Computed values

Within HSE06 on r²SCAN+rVV10 geometries, Pca2₁ Hf0.5Zr0.5O2 with 6.25% Ce on the cation sites ((001) film, -2% biaxial strain, one Hf15Zr15Ce2O64 SQS) (remark: not checked against measurements) is found to have a computed energy band gap (counting any defect levels) of 4.13 eV. Within PBEsol, TiO2 in the rutile structure (pseudomorphic (001) layer, equibiaxial strain -0.5%, crystal symmetry P42/mnm) (remark: not checked against measurements; its symmetry isn't settled) is found to have a computed energy band gap of 1.85 eV. Within HSE06 on r²SCAN+rVV10 geometries, polar orthorhombic (Pca21) ZrO2 with Y on 6.25% of the cation sites and compensating vacancies on 1.56% of the O sites (lattice-matched to the polar phase's (001) plane under +3% biaxial strain, own minimum-energy orientation, cation disorder from a single Zr30Y2O63 SQS) (remark: not checked against measurements) is found to have a computed energy band gap (counting any defect levels) of 4.91 eV. Lu-doped zinc-blende Ga0.75Sc0.25N (4.17% of cations replaced) (cell and ions relaxed to zero stress, single Ga34Sc12Lu2N48 SQS cell) was studied in HSE06 on r²SCAN+rVV10 geometries (remark: this method missed its lab check), where its computed energy band gap (counting any defect levels) equals 3.55 eV. Within HSE06 on r²SCAN+rVV10 geometries, polar orthorhombic (Pca21) Hf0.5Zr0.5O2 with In on 12.5% of the cation sites and Nb on 12.5% of the cation sites (stress-free, one quasi-random Hf12Zr12In4Nb4O64 cell) (remark: not checked against measurements) is found to have a computed energy band gap (counting any defect levels) of 4.59 eV. wurtzite Al0.75Sc0.25N alloyed with Mg at 2.08% of the metal sites and O at 2.08% of the non-metal sites (cell and ions relaxed to zero stress, single Al35Sc12MgN47O SQS cell) was studied in r2SCAN (remark: the same calculation in HSE06 missed its lab check), where its computed energy band gap (counting any defect levels) equals 3.79 eV. Within LDA, monoclinic Hf0.5Zr0.5O2 (P21/c) alloyed with Ti at 3.12% of the metal sites (cell and ions relaxed to zero stress, single Zr16Hf15TiO64 SQS cell) (remark: not checked against measurements) is found to have a computed energy band gap (counting any defect levels) of 3.05 eV. Within HSE06 on r²SCAN+rVV10 geometries, Pca2₁ Hf0.5Zr0.5O2 with 6.25% Ti on the cation sites ((001) epitaxial film, biaxial strain of -2%, alloy modelled by one Hf15Zr15Ti2O64 SQS, spatially uniform switching where the spacer layers turn polar and the polar layers turn into spacers) is found to have a computed energy band gap (at the transition state) of 4.77 eV. AlN in the flat-layer P6_3/mmc-type hexagonal structure (planarity imposed), 27.1% of cation sites occupied by Sc (in-plane lattice fixed to that of wurtzite (0001) at 0% biaxial strain, one Al35Sc13N48 special quasirandom structure) was studied in HSE06 on r²SCAN+rVV10 geometries (remark: this method missed its lab check), where its computed energy band gap (counting any defect levels) equals 2.77 eV. Within HSE06, Ta,N-codoped polar orthorhombic Hf0.5Zr0.5O2 (Pca2₁) with Ta on 3.12% of cation sites and N on 1.56% of anion sites (cell and ions relaxed to zero stress, single Zr16Hf15TaO63N SQS cell) (remark: not checked against measurements) is found to have a computed energy band gap (counting any defect levels) of 5.08 eV. Within HSE06 on r²SCAN+rVV10 geometries, Pca2₁ Hf0.5Zr0.5O2 with 3.12% C on the cation sites (zero external stress, single Zr16Hf15CO64 SQS cell, concerted ferroelectric switching by O migration across the cation layers via Pbcm) is found to have a computed energy band gap (at the transition state) of 5.01 eV. Within DD-PBE0 on r²SCAN+rVV10 geometries, rutile TiO2 with 2 Al for Ti and 1 O vacancy in 8 formula units (lowest arrangement found, stress-free, space group Cm) (remark: not checked against measurements; a lower form of the rutile cell exists) is found to have a computed energy band gap of 3.78 eV. Sn-doped tetragonal HfO2 (P42/nmc) with 25% of the cation sites substituted (cell and ions relaxed to zero stress, single Hf24Sn8O64 SQS cell) was studied in HSE06 (remark: not checked against measurements; the tetragonal cell is distorted, and is tetragonal only on average), where its computed energy band gap (counting any defect levels) equals 5.30 eV. rutile-phase TiO2 containing 2 Sc in place of Ti and 1 vacant O site per 8 formula units (most energetically favorable configuration examined, (101) film epitaxially constrained to the RuO2 lattice, symmetry P1) was studied in DD-PBE0 on r²SCAN+rVV10 geometries (remark: not checked against measurements), where its computed energy band gap equals 3.88 eV. Within PBEsol, polar orthorhombic (Pca21) HfO2 with Gd on 12.5% of the cation sites and compensating vacancies on 3.12% of the O sites ((001) film at -2% biaxial strain, one quasi-random Hf28Gd4O62 cell) (remark: not checked against measurements; 4f levels left out) is found to have a computed energy band gap (counting any defect levels) of 3.87 eV. antipolar Pbca HfO2 doped with 6.25 cat.% Ce that successively fills adjacent cation planes perpendicular to the b axis of the polar phase (fully relaxed Hf30Ce2O64 supercell) was studied in PBEsol (remark: not checked against measurements), where its computed energy band gap (counting any defect levels) equals 2.24 eV. Within r²SCAN+rVV10, the 180° domain boundary on (31-40) in wurtzite ZnS (kinked IDB*, kink spacing 3½ cells, migrating by kink motion, -2% biaxial strain perpendicular to the polar axis) (remark: not checked against measurements; small changes of the gap are unreliable) is found to have a computed energy band gap (of a single domain, on the supercell's k-mesh) of 2.77 eV, a computed energy band gap (with the walls, on the supercell's k-mesh) of 2.82 eV, a valence-band edge shift with respect to the single domain of 0.00 eV and a conduction-band edge shift relative to a single domain of 0.05 eV. Dy-doped wurtzite GaN with Dy on 8.33% of cation sites (cell and ions relaxed to zero stress, single Ga44Dy4N48 SQS cell) was studied in PBEsol (remark: the same calculation in HSE06 missed its lab check; 4f levels left out), where its computed energy band gap (counting any defect levels) equals 1.89 eV. Within HSE06, monoclinic (P21/c) Hf0.5Zr0.5O2 with Sc on 6.25% of the cation sites, compensating vacancies on 1.56% of the O sites and uncompensated vacancies on 3.12% of the O sites (stress-free, one quasi-random Hf15Zr15Sc2O61 cell) (remark: not checked against measurements) is found to have a computed energy band gap (counting any defect levels) of 2.01 eV. Within HSE06 on r²SCAN+rVV10 geometries, Pca2₁ ZrO2 with 6.25% Ce on the cation sites ((001) film, -1% biaxial strain, one Zr30Ce2O64 SQS) (remark: not checked against measurements) is found to have a computed energy band gap (counting any defect levels) of 4.04 eV. a bilayer of GaSe-type In2SSe (S-In-In-Se from the bottom) on InSe in AbbA CaaC stacking (sites lettered from the bottom, anions in capitals, strained to a common lattice) was studied in HSE06 on r²SCAN+rVV10 geometries (remark: not checked against measurements), where its computed energy band gap equals 1.93 eV. Within HSE06 on r²SCAN+rVV10 geometries, Gd-doped zinc-blende GaN (50% of cations replaced) (cell and ions relaxed to zero stress, single Ga24Gd24N48 SQS cell) (remark: this method missed its lab check; 4f levels left out) is found to have a computed energy band gap (counting any defect levels) of 2.60 eV. germanium and titanium co-doped Hf0.5Zr0.5O2, monoclinic P21/c polymorph, 3.12% and 3.12% of cation sites respectively (cell and ions relaxed to zero stress, single Hf15Zr15GeTiO64 SQS cell) was studied in PBEsol (remark: not checked against measurements), where its computed energy band gap (counting any defect levels) equals 3.03 eV. Within HSE06 on r²SCAN+rVV10 geometries, monoclinic ZrO2 (P21/c) alloyed with Si at 6.25% of the metal sites (lattice-matched to the polar phase's (001) plane under +2% biaxial strain, own minimum-energy orientation, cation disorder from a single Zr30Si2O64 SQS) (remark: not checked against measurements) is found to have a computed energy band gap (counting any defect levels) of 5.43 eV.